Formula, System, Functional, d(N–N) at the saddle point for the bond being cleaved [angstrom], Magnitude of the TS imaginary frequency with the slab atoms held fixed [cm⁻¹], net Bader charge on the adsorbate in the activated complex [e], ZPE correction to the forward barrier [eV]
(CH3)2NNH2* → N(CH3)2* + NH2* on CH2CHCH2-precovered Ru(0001) (2.9 CH2CHCH2/nm²), 1.02 nm² of surface per periodic cell, rev-vdW-DF2, 1.83, 415, -0.11, -0.09